formula & space group & system & theory & computed lowest direct bandgap [eV] \\
\hline
Mg$_{2}$HgZnS$_{4}$ & Cm & keeping the Cd$_{2}$HgZnS$_{4}$ lattice & DFT-HSE06 & 2.208 \\